Computed values

Compound  System  Theory  Remark  C_Q(¹⁷O) [MHz]
low-density amorphous InGaZnO4 (4.75 g/cm³)  O atom (bonded to 3 In and 1 Ga; 2.75 Å from the defect) at an O vacancy holding one H (charge +1; as H on metal; the missing O was bonded to 3 In; nearest metals In at 2.0 Å, In at 2.2 Å, In at 2.3 Å, Ga at 3.2 Å and Zn at 3.6 Å)  HSE06 on r²SCAN geometries  such values missed their lab check; a learned potential made the glass  -0.65